First-principles data

[r2SCAN] spinel Cu2GeO4: conduction-band effective mass = 9.60 m_e